Calculated properties

| compound | case | functional | remark | O 1s XPS binding energy shift (initial-state approximation) referenced to the mean of all O sites in the defect-free film [eV] | defect-induced initial-state shift in the O 1s binding energy of the same atom [eV] |
|---|---|---|---|---|---|
| amorphous In-Ga-Zn oxide (In:Ga:Zn = 2:1:1) | O atom (bonded to 3 In and 1 Zn; to 2 In and 1 Zn without the defect; 2.78 Å from the defect) at interstitial H (charge -1; as H on metal; nearest metals Zn at 1.7 Å, In at 1.9 Å, In at 2.6 Å, Zn at 2.7 Å and In at 3.0 Å) | r2SCAN | not checked against measurements; a learned potential made the glass; usually not the lowest form at this charge; without the cell's charged background, about 0.2 eV higher per unit of positive charge; with the core hole its sign may differ | -0.29 | 0.07 |